Computed values

crystal	space group	case	method	Q_Bader(Ta), site nearest the fault plane [e]	nearest-neighbor distance of Ta on the site nearest the fault plane [angstrom]	Bader charge on Ta in the bulk-like region far from the fault [e]	Ta nearest-neighbour distance far from the fault plane [angstrom]	relaxation volume far from the fault [Å³]
Os	P6_3/mmc	Ta on Os's site at the I2 stacking fault on (0001)	DFT-r2SCAN	1.53	2.724	1.54	2.704	3.4